Calculated properties

compound, symmetry, case, method, remark, surface energy [J m-2]
LaAg3Zn2, P63/mmc, "(10-10) surface, 3.9 Å film", DFT-HSE06, doubtful: it includes the strain energy of another functional's geometry, 0.90
Y4TaN5, No. 79, "(110) surface, 15.8 Å thick layer", DFT-r2SCAN, -, 1.88
BaPtGe3, No. 107, "(100) surface, 9.1 Å thick layer", r2SCAN+SOC, doubtful: it includes the strain energy of another functional's geometry, 0.78
Co2Pd2Ni3, No. 44, "(100) surface, 6.4 Å thick layer", SevenNet-0 (machine-learned potential), -, 1.89
Pd3Te2, No. 63, "(100) surface, 7.8 Å thick layer", DFT-HSE06, doubtful: it includes the strain energy of another functional's geometry, 0.54
TiCoAgAl, P4mm, "(110) surface, 12.1 Å film", DFT-r2SCAN, -, 1.50
Y3Cu2Al, No. 123, "(110) surface, 7.3 Å thick layer", DFT-r2SCAN, -, 1.20
RuCuAl4, P4/mmm, "(101) surface, 6.7 Å film", DFT-r2SCAN, doubtful: it includes the strain energy of another functional's geometry, 1.36
NbGe, P213, "(001) surface, 10.2 Å film", DFT-PBEsol, -, 1.92
YAlCO, No. 186, "(11-20) surface, 8.6 Å thick layer", r2SCAN+D3(BJ), -, 2.01
Ba2Sr2P2O, No. 139, "(100) surface, 9.6 Å thick layer", DFT-HSE06, doubtful: it includes the strain energy of another functional's geometry, 0.66
La8AgCu2, No. 12, "(010) surface, 7.7 Å thick layer", HISS, doubtful: it includes the strain energy of another functional's geometry, 0.80